| crystal | symmetry | functional | density of states N(E) averaged over approximately EF ± 0.4 eV [states/eV per atom] |
|---|---|---|---|
| Ni3Cu2Al | P-3 | r2SCAN+rVV10 | 0.802 |